First-principles data

According to r2SCAN, a normal near-interface C-C bond in model 4 of the polar-face SiO2/4H-SiC stack (1.1 Å into the 4H-SiC from interface 1, the Si face, (0001), of 4H-SiC against SiO2, total charge 0, reaction: C-C + H2O → C-OH + H-C) (remark: one path at one site in one model; not checked against measurements) has a forward barrier of 3.35 eV, a reverse barrier of 1.70 eV and a reaction energy (final less initial state) of 1.66 eV.

At the r2SCAN+rVV10 level, the reaction Ru(tmm)(CO)3 → Ru(tmm)(CO)2* + CO* (Ru(tmm)(CO)3 = tricarbonyl(trimethylenemethane)ruthenium) on bare (0001) face of ruthenium (1.01 nm² surface unit cell) (remark: this method missed its lab check on barriers; an unconfirmed saddle; the adsorbed molecule has a nearly broken bond) shows an activation barrier (from the adsorbed state) of 0.23 eV.

According to optB88-vdW//rev-vdW-DF2, Mo(acac)2* → Mo(CH3C(O)CC(CH3)O)(acac)* + H* on Mo(110) (acac: acetylacetonate) (remark: this method puts whole depositions too far uphill) has a reaction energy (each species adsorbed separately) of -0.62 eV.

At the PBEsol on r2SCAN geometries level, the intrinsic stacking fault on (111) in a random diamond-cubic Si0.917Sn0.083 alloy (without solute segregation) (remark: the same calculation in r2SCAN missed its lab check) shows a fault energy of 30.4 mJ/m².

At the ωB97M(2)//PBE0-D3(BJ) level, the gas-phase reaction GeH3(iBu) → GeH4 + Me2C=CH2 (remark: not checked against measurements) shows an activation enthalpy at 298 K (one step) of 376.1 kJ/mol.

At the r2SCAN level, a Zn atom (bonded to 5 O; 2.81 Å from the defect) at interstitial H (charge +1; as a hydroxyl; nearest metals Zn at 2.4 Å, Zn at 2.5 Å, Ga at 2.6 Å, In at 2.8 Å and Zn at 2.8 Å) in amorphous phase of InGaZnO4 (270 K/ps quench) (remark: not checked against measurements; a learned potential made the glass; includes a lasting rearrangement of the glass; without the cell's charged background, about 0.2 eV higher per unit of positive charge; with the core hole its sign may differ) shows an initial-state Zn 1s binding-energy shift (relative to its element's mean in the defect-free film) of -0.10 eV and an initial-state Zn 1s binding-energy shift (relative to the same atom without the defect) of -0.13 eV.

At the r2SCAN+rVV10 level, the reaction [C6H5O]* + MoCl5 → Cl* + [C6H5O]MoCl4 at a full inhibitor layer of phenol (bound by phenol + OH* → C6H5O* + H2O; 3.6 per nm²) on amorphous Al2O3 with 7.2 OH per nm² (1.11 nm² cell) (remark: not checked against measurements; from a constrained structure, not a true saddle; one patch of a glass that a learned potential made; the constraint may raise the top; the products lie above the transition state; the slab has a lower form) shows a transition-state energy (relative to the separated reactants) of 0.17 eV.

According to dielectric-dependent range-separated hybrid r2SCAN, Mo-site Zr in free-standing 2H-MoS2 single layer (remark: such values missed their lab check) has a transition level above valence band (-1/-2) of 2.12 eV, a transition level below conduction band (-1/-2) of 0.63 eV and a transition level relative to the vacuum level (-1/-2) of -4.53 eV.